A platinum–fluorine defect pair (Pt(Si)–Fᵢ) in diamond cubic Si (in its lowest form at each charge) was studied in DD-r2SCAN, where its P_min (q = 0), lowest principal value of the elastic dipole tensor Pij (P > 0 for expansion) equals -1.5 eV, its intermediate principal elastic dipole component, charge 0 (sign convention: positive = expansive) equals 3.5 eV and its highest principal component of the elastic dipole tensor, P_max (charge state 0, positive for expansion of the host) equals 18.6 eV.